Computed values

We ran r2SCAN on Au2Ca2Mg in P4/mbm, No. 127 and found that its formation enthalpy is -0.71 eV per atom.
When Cs2K2O6RbRe in C2/m, No. 12 is calculated with r2SCAN, the formation enthalpy is -1.79 eV per atom.
We ran r2SCAN+rVV10 on Bi7Cs3Se12 in Cm, No. 8 and found that its formation enthalpy is -0.72 eV per atom.
When antiperovskite Co3InN is calculated with r2SCAN, the formation enthalpy is 0.00 eV per atom.
We ran r2SCAN on Ba8Pd2Pt3 in C2/m, No. 12 and found that its formation enthalpy is -0.64 eV per atom.
We ran r2SCAN+rVV10 on C2H12Cl4N6Zn in P-1 and found that its formation enthalpy is -0.60 eV per atom.
When C2In2NbTi3 in P3m1, No. 156 is calculated with r2SCAN, the formation enthalpy is -0.74 eV per atom.
We ran r2SCAN on KLa2O5Pt in P4/mbm, No. 127 and found that its formation enthalpy is -2.52 eV per atom.
When GeO6RaTe in P-6c2, No. 188 is calculated with r2SCAN, the formation enthalpy is -1.93 eV per atom.
We ran r2SCAN on CoNa6S4 in P63mc, No. 186 and found that its formation enthalpy is -1.15 eV per atom.
When HfLi2Rb2Te4 in C222, No. 21 is calculated with r2SCAN+rVV10, the formation enthalpy is -1.18 eV per atom.
When Cl4K2Sr in Pbam, No. 55 is calculated with r2SCAN+rVV10, the formation enthalpy is -2.56 eV per atom.
When CsGaTe3Yb in Cmcm, No. 63 is calculated with r2SCAN+rVV10, the formation enthalpy is -1.18 eV per atom.
When Bi3La2Rh4Sb in P-4m2, No. 115 is calculated with r2SCAN, the formation enthalpy is -0.67 eV per atom.
When CaGa2Ge2 in P-3m1, No. 164 is calculated with r2SCAN, the formation enthalpy is -0.37 eV per atom.
When AgHfIn2 in P4/mmm, No. 123 is calculated with r2SCAN, the formation enthalpy is -0.18 eV per atom.
We ran r2SCAN on Mn6Mo2P3 in Pmmn, No. 59 and found that its formation enthalpy is -0.42 eV per atom.
We ran r2SCAN on NiSSe2Y4 in P2/m, No. 10 and found that its formation enthalpy is -1.67 eV per atom.
When Fr2P2S6 in Immm is calculated with r2SCAN+rVV10, the formation enthalpy is -0.82 eV per atom.
When GaKPbTe3 in Cmcm, No. 63 is calculated with r2SCAN+rVV10, the formation enthalpy is -0.68 eV per atom.
We ran r2SCAN on PmTb2HoN4 in P2/m and found that its formation enthalpy is -1.88 eV per atom.
We ran r2SCAN+rVV10 on BeCsPuS3 in P21/m, No. 11 and found that its formation enthalpy is -1.66 eV per atom.
We ran r2SCAN+rVV10 on BaBeCl4 in P21/m, No. 11 and found that its formation enthalpy is -2.36 eV per atom.
When CuLiO4Pt in Imma, No. 74 is calculated with r2SCAN, the formation enthalpy is -1.04 eV per atom.